DFT results

compound & symmetry & method & spread of O 1s binding energies across sites (HSE06) [eV] \\
\hline
TiSn₂O₄ & P4₂/mbc, #135 & HSE06, with a core hole & 0.18 \\